Crystal & Case & Theory & Remark & log10 γ (reaction probability per gas-phase collision with the surface, no blocking by the layer, 300 °C) \\
\hline
CH$_3$CH(CH$_3$)OH* → CH$_3$C(CH$_3$)OH* + H* on Mo(110) precovered with 3.6 PF$_3$/nm² & supercell area of 1.12 nm² & harmonic transition-state theory on RPBE//rev-vdW-DF2 & any barrier to entering the layer is left out; may be too fast, as any rise to the separated fragments isn't counted & -14.6 \\